First-principles data

When Fm-3m SrS(100) on F-43m CdSe(110), fit 3 is calculated with r²SCAN+rVV10, the work per unit area to separate the interface into two free surfaces is 0.357 J m⁻², the shortest interfacial contact distance is 2.69 Å and the interfacial dipole energy is -0.998 eV.
We ran r²SCAN+rVV10 on body-centered cubic Na (111) grown on rhombohedral RbTmO2 (0001) (remark: this method failed a lab check: work of separation) and found that its work per unit area to separate the interface into two free surfaces is 0.111 J m⁻².
When cubic Na2Se (111) grown on orthorhombic SrCaSi (001) is calculated with r²SCAN+rVV10, the work per unit area to separate the interface into two free surfaces is 0.728 J m⁻², the shortest interfacial contact distance is 3.05 Å and the interfacial dipole energy is -0.955 eV.
We ran r²SCAN+rVV10 on rhombohedral Pt3Te4 (0001) grown on hexagonal SrAs (10-10) (remark: this method failed a lab check: work of separation) and found that its work per unit area to separate the interface into two free surfaces is 0.920 J m⁻².
We ran r²SCAN+rVV10 on Co (0001) deposited on Ga2O3 (100) (β-gallia structure) (remark: this method failed a lab check: a work of adhesion's change between two substrates) and found that its reversible work per unit area to separate the interface into two free surfaces is 1.02 J m⁻², its effective work of adhesion min(W_sep, 2γ_metal) is 1.02 J m⁻² and its contact angle is 127 deg.
We ran r²SCAN+rVV10 on Cmce Bi2TeO6(010) on Immm Rb2PtS2(001) and found that its work per unit area to separate the interface into two free surfaces is 0.669 J m⁻², its shortest interfacial contact distance is 2.82 Å and its interfacial dipole energy is 2.71 eV.
We ran r²SCAN+rVV10 on rhombohedral PdCoO2 (01-12) grown on tetragonal Sr2Nb5O9 (001) and found that its work per unit area to separate the interface into two free surfaces is 1.71 J m⁻², its shortest interfacial contact distance is 2.04 Å and its interfacial contact potential is 2.22 eV.
We ran r²SCAN+rVV10 on rhombohedral LiPb (11-20) grown on trigonal CaI2 (0001) (remark: this method failed a lab check: work of separation) and found that its work per unit area to separate the interface into two free surfaces is 0.197 J m⁻².